- Ni5 Th1 in P6/mmm, no. 191, v_{Ni}^{0}, Ni-rich chemical potential, lattice site 2c, frac. coords. [1/3, 2/3, 0]: r2SCAN meta-GGA formation energy before relaxation 1.16 eV, ΔM_tot -0.5 μ_B
- 10H-ZnS, v_{S}^{0}, 2b position, (x, y, z) = (1/3, 2/3, 0.18), S-rich chemical potential: r2SCAN meta-GGA formation energy before relaxation 4.60 eV, ΔM_tot 0.0 μ_B
- beta-As2Te3 in R-3m, neutral As vacancy, As-rich: r²SCAN+rVV10 formation energy before relaxation 1.25 eV
- Ba5 O9 Pt2 in P321, no. 150, v_{Pt}^{0}, Wyckoff position 2d (1/3, 2/3, 0.9), Pt-rich conditions: r2SCAN meta-GGA formation energy before relaxation 6.73 eV, ΔM_tot 4 μ_B
- K1 N1 O2 in Cm, no. 8, v_{K}^{0}, K-rich regime: r2SCAN meta-GGA formation energy before relaxation 4.88 eV, ΔM_tot 1 μ_B
- Cu1 O4 P1 Tl1 in C2/c, no. 15, v_{O}^{0}, Wyckoff site 8f, x = 0.09, y = 0.14, z = 0.66, O-rich chemical potential: r2SCAN meta-GGA formation energy before relaxation 4.70 eV, ΔM_tot 0.0 μ_B
- LaRh3 in R-3m, neutral La vacancy, site 6c at 0 0 0.14, La-rich: r2SCAN meta-GGA formation energy before relaxation 4.84 eV, ΔM_tot 0.0 μ_B
- face-centered cubic Rh, v_{Rh}^{0}, Rh-rich regime: r2SCAN meta-GGA formation energy before relaxation 1.90 eV, ΔM_tot 0.0 μ_B
- Ge1 Hf1 O4 in I41/a, no. 88, v_{Hf}^{0}, Hf-rich regime: r2SCAN meta-GGA formation energy before relaxation 19.95 eV, ΔM_tot 2 μ_B
- Fe1 Ti2 V3 in R-3m, no. 166, Va_{V}^{0}, V-rich regime: r2SCAN meta-GGA formation energy before relaxation 3.10 eV, ΔM_tot 0.0 μ_B
- Ca2 O4 Ru1 in Pbca, no. 61, v_{O}^{0}, 8c site (0.19, 0.2, 0.53), under O-rich conditions: r2SCAN meta-GGA formation energy before relaxation 4.42 eV, ΔM_tot 0.0 μ_B
- CuPN2 in I-42d, neutral Cu vacancy, Cu-rich: r2SCAN meta-GGA formation energy before relaxation -0.08 eV, ΔM_tot 0.9 μ_B